Compound; Symmetry; Functional; Remark; Formation energy referenced to the I4/mmm phases of YbNi2Si2 and YbCo2Si2 [meV/atom]
Yb2Co3NiSi4; C222, #21; HSEsol; doubtful: it includes the strain energy of another functional's geometry; 4.517